Simulation summary

trigonal Zn2CaOS2 [P3m1], (10-11) face by r²SCAN => surface energy per unit area 0.88 J/m²
trigonal MoZr4Ge3 [P-31m], (2-1-12) face by r²SCAN => surface energy per unit area 1.95 J/m²
rhombohedral Ta2H3 [R-3c], (01-18) face by r²SCAN => surface energy per unit area 0.84 J/m²
hexagonal AlYSi [P63/mmc], (10-14) face by r²SCAN => surface energy per unit area 1.02 J/m²
SiTe2O8 [C2], (001) surface by r²SCAN => surface energy per unit area 1.45 J/m²
hexagonal Bi2AlRh3 [P-62m], (11-21) face by r2SCAN+rVV10 => surface energy per unit area 0.95 J/m²
hexagonal Re2B [P63/mmc], (20-21) face by r²SCAN => surface energy per unit area 3.39 J/m²
trigonal Be13Cu2Te14 [P3m1], (11-20) face by r2SCAN+rVV10 => surface energy per unit area 0.57 J/m²
rhombohedral PbRa3O [R-3], (2-1-13) face by r²SCAN (remark: perhaps lowered by a distortion) => surface energy per unit area 0.12 J/m²
pyrite-type MgTe2 [Pa-3], (100) surface by r2SCAN+rVV10 => surface energy per unit area 0.41 J/m²
hexagonal Zn3Ag [P63/mmc], (11-20) face by r²SCAN => surface energy per unit area 0.92 J/m²
hexagonal KF [P63/mmc], (10-10) face by r²SCAN => surface energy per unit area 0.37 J/m²